Crystal; Symmetry; System; Functional; Remark; Surface energy [J/m²]
orthorhombic Ba2 Pd1 Sr3; Immm; (100) face, 4.4 Å thick film; HSE06; doubtful: it includes the strain energy of another functional's geometry; 0.44
cubic Co1 Mn2 Sn1; F4̄3m; (110) face, 8.4 Å thick film; LDA; doubtful: it includes the strain energy of another functional's geometry; 2.48
monoclinic In5 N2 P3; Cm; (010) face, 3.9 Å thick film; optB88-vdW; doubtful: it includes the strain energy of another functional's geometry; 0.73
rhombohedral Ge1 N1 Ti2; R3̄m; (112̄0) face, 4.5 Å thick film; LDA; doubtful: it includes the strain energy of another functional's geometry; 2.20
PtNi5Al6; Cmmm; (010) surface, 12.3 Å film; HISS; doubtful: it includes the strain energy of another functional's geometry; 1.85
In3Se2; R-3m; (10-11) surface, 3.5 Å film; r2SCAN+D4; -; 0.56
orthorhombic Al1 Ru3 Sc2; Cmmm; (100) face, 4.3 Å thick film; HSE06; doubtful: it includes the strain energy of another functional's geometry; 2.21
trigonal Cd2 Mg1 Se3; P3̄m1; (101̄0) face, 6.8 Å thick film; PET-OMAD-S (machine-learned potential); -; 0.65
hexagonal Al3 Fe1 Sn2 Y3; P6̄2m; (101̄0) face, 12.4 Å thick film; mBEEF; doubtful: it includes the strain energy of another functional's geometry; 1.12
Hf5Ga; Cmmm; (010) surface, 19.6 Å film; r2SCAN; -; 2.07
tetragonal Co3 Ni3 Pd1; I4mm; (100) face, 3.8 Å thick film; r2SCAN; -; 2.29
hexagonal Al3 Co1 Sc2; P6₃/mmc; (101̄0) face, 13.6 Å thick film; LDA; doubtful: it includes the strain energy of another functional's geometry; 1.66
orthorhombic C1 O2 Ti6; Pnnm; (001) face, 4.4 Å thick film; r2SCAN; -; 2.05
tetragonal Pd1 Ta1 Zn2; P4/mmm; (110) face, 6.1 Å thick film; r2SCAN+SOC; -; 1.92
rhombohedral C2 Ta2 V1; R3̄m; (112̄0) face, 9.2 Å thick film; HISS+SOC; doubtful: it includes the strain energy of another functional's geometry; 3.75
CdAlSbSe; R3m; (11-20) surface, 10.8 Å film; PET-OMAD-S (machine-learned potential); -; 0.44
IrPTe; Pmn21; (010) surface, 19.6 Å film; r2SCAN; -; 1.31
hexagonal La6 Rh1 Sn2; P6̄2m; (101̄0) face, 22.0 Å thick film; BLYP; doubtful: it includes the strain energy of another functional's geometry; 0.57
monoclinic C3 Si1 Ta2 W2; C2/m; (010) face, 7.7 Å thick film; LDA; doubtful: it includes the strain energy of another functional's geometry; 2.85
tetragonal Hg2 Mg3 Se5; I4̄m2; (100) face, 8.5 Å thick film; r2SCAN+rVV10; -; 0.48
orthorhombic F7 Lu2 Tl1; Cmmm; (100) face, 10.3 Å thick film; PBEsol; -; 0.41
monoclinic Sn2 Te5; C2/m; (010) face, 4.3 Å thick film; BEEF-vdW; doubtful: it includes the strain energy of another functional's geometry; 0.26
tetragonal Ga1 Pd2 Sn1 Sr1; P4/nmm; (100) face, 4.6 Å thick film; PET-MAD-S 1.6 (machine-learned potential); -; 0.84
orthorhombic Hg2 Mg1 Te3; Imm2; (100) face, 9.2 Å thick film; LDA; doubtful: it includes the strain energy of another functional's geometry; 0.30